First-principles data

Task: estimate the r²SCAN result for the Se_As-Sn_Ga associate in ZB GaAs.
Answer: lowest energy found relative to the nearest pair (charge +2, 4.7 Å apart) -0.23 eV